[DFT (r2SCAN)] Ru3Fe (20-21) surface (space group P6_3/mmc): E_surf = 2.77 J m-2
[r2SCAN+U] LiMoO2 (space group I41/amd), (001) surface: E_surf = 1.26 J m-2
[DFT (r2SCAN)] Zr2Co2In (space group P4/mbm), (210) surface: E_surf = 1.95 J m-2
[DFT (r2SCAN)] MoLaN3 (10-11) surface (space group P31c) (remark: perhaps lowered by a distortion): E_surf = 0.88 J m-2
[DFT (r2SCAN)] WGe2 (101) surface (space group I4/mmm): E_surf = 1.52 J m-2
[DFT (r2SCAN)] chalcopyrite ZnSiP2 (110) surface (space group I-42d): E_surf = 0.97 J m-2
[r2SCAN+U] Cu3Lu5O12 (111) surface (space group I2_13) (remark: may be polar): E_surf = 0.80 J m-2
[r2SCAN+rVV10] KSbTe2 (001) surface (space group C2/c) (remark: perhaps lowered by a distortion): E_surf = 0.22 J m-2
[r2SCAN+U] SrFe2O4 (space group P21), (100) surface: E_surf = 0.97 J m-2
[DFT (r2SCAN)] double hexagonal close-packed FeH (10-12) surface: E_surf = 1.01 J m-2
[DFT (r2SCAN)] Li3GeS2 (10-14) surface (space group R-3m): E_surf = 0.53 J m-2
[DFT (r2SCAN)] V6La3SrLi4O18 (001) surface (space group P4/mmm): E_surf = 1.03 J m-2
[r2SCAN+rVV10] BeHgTe2 (110) surface (space group I-42d): E_surf = 0.39 J m-2
[r2SCAN+rVV10] Te2O4I (101) surface (space group P-1): E_surf = 0.24 J m-2
[DFT (r2SCAN)] SnBeP2 (211) surface (space group I-42d) (remark: may be polar): E_surf = 1.03 J m-2
[DFT (r2SCAN)] Ir2Os3V9B22 (10-10) surface (space group P-6m2): E_surf = 3.47 J m-2
[DFT (r2SCAN)] Cr2TiCN2 (space group P-3m1), (11-22) surface: E_surf = 2.52 J m-2
[r2SCAN+rVV10] AgHg2InTe4 (space group I-4), (103) surface: E_surf = 0.38 J m-2
[DFT (r2SCAN)] V3CoNi2Si3 (space group P21/c), (20-1) surface: E_surf = 2.46 J m-2
[r2SCAN+rVV10] MgSb2S4 (001) surface (space group Pnma): E_surf = 0.39 J m-2
[DFT (r2SCAN)] Ti4HfN (11-1) surface (space group C2/c): E_surf = 2.27 J m-2
[DFT (r2SCAN)] InPt2Cs (11-1) surface (space group C2/c) (remark: perhaps lowered by a distortion): E_surf = 0.25 J m-2
[DFT (r2SCAN)] VFe2Si (211) surface (space group Fm-3m): E_surf = 2.72 J m-2
[DFT (r2SCAN)] La2O3 (0001) surface (space group R-3c): E_surf = 1.04 J m-2